First-principles data

InAs(001)-β2(2×4), clean, reaction PH3(g) → PH2* + H* (dissociative adsorption) at the two atoms of one dimer (bare As and bare As), first-layer dimer, supercell area 2.96 nm² | HSE06-D3(BJ)//r²SCAN+rVV10 (remark: not checked against measurements) | adsorption energy before reaction (negative if bound): -0.77 eV | overall reaction energy, from the separated reactants to the product: -0.02 eV
monolayer of MoS₂ with S replaced by F at 1.4 per nm², recoil ejection of MoF from the surface, outward-normal kick to the whole MoF group incl. shared ligands, 5 Mo-S and 2 F-Mo bonds to the surface, Mo 1.58 Å below the highest atom, 1.40 nm² cell, 0 K, one trajectory, 15.72 eV recoil | r²SCAN molecular dynamics | atomic-sphere magnetic moment of the MoF group at t = 10.24 fs: 0.00 Bohr magnetons | atomic-sphere magnetic moment of the MoF group at t = 22.61 fs: 1.23 Bohr magnetons | atomic-sphere magnetic moment of the MoF group at t = 40.31 fs: 2.38 Bohr magnetons | atomic-sphere magnetic moment of the MoF group at t = 54.83 fs: 2.64 Bohr magnetons | atomic-sphere magnetic moment of the MoF group at t = 73.6 fs: 2.74 Bohr magnetons | atomic-sphere magnetic moment of the MoF group at t = 91.1 fs: 2.59 Bohr magnetons
HF + SiH₃(OH) reaction yielding SiH₂F(OH) + H₂ in water, 1 M undissociated species in pure water, implicit solvent only | LC-ωPBE-D3(BJ)/SMD//B3LYP-D4 (remark: checked against only a few measurements; the continuum hydrates HF too weakly) | ΔG of reaction (25 °C): -112.5 kJ mol⁻¹
loss of F from Al(CH₃CH(CH₂)CH₃)F* to form Al(CH₃CH(CH₂)CH₃)* and F* on the mixed Al/Ru termination of RuAl(110) | rev-vdW-DF2 | dTS(Al-F), breaking bond: 2.77 Å | ν_imag of the transition state (magnitude, slab frozen): 75 cm⁻¹ | net Bader charge on the adsorbate in the activated complex: 0.23 e | ΔZPE‡ (forward): -0.01 eV